1. O at an interstitial site in a-InGaZnO₄, at a site where it rests at charge 0 as a peroxide ion, with O bonded to Ga at 1.87 Å, Zn at 2.24 Å, and O bonded to Zn at 2.02 Å, Zn at 2.17 Å, In at 2.31 Å: DFT-r2SCAN (remark: a learned potential made the glass; not checked against measurements, and a related check on crystals missed; a single hole may be bound too weakly; one site in one model) transition level below conduction band (-1/-2) 0.92 eV, transition level above valence band (-1/-2) 0.62 eV